First-principles data

Experimentally, unstrained TiO2 (anatase, I41/amd) has a hole mass of 0.8 m_e (298 K). According to LDA, titania-II [#60] (+1% uniaxial strain along [001], other dimensions held) has a hole mass (harmonic mean over directions) of 1.373 m_e, an energy relative to the unstrained cell of 1.016 meV/atom and a uniaxial stress, positive in tension of 3.872 GPa.
According to PBE+D3(BJ), CuSn$_{2}$ [#139] has a density of states within about 0.2 eV of the Fermi level of 0.386 states/eV per atom and a mean Fermi velocity of 10.17 10⁵ m/s.